PBEsol+DMFT gives Zn substituting for Li in Li3NbO4 (I-43m) (1 in 12) a largest lasting magnetic moment of any d shell in the paramagnetic regime of 0.803 μ_B and a maximum instantaneous local moment of a d shell of 1.508 μ_B.

PBEsol+DMFT predicts that a neutral Pd vacancy in CdPd3O4 (Pm-3n) (32-atom cell) has a largest lasting magnetic moment of any d shell in the paramagnetic regime of 0.107 μ_B and a maximum instantaneous local moment of a d shell of 0.972 μ_B.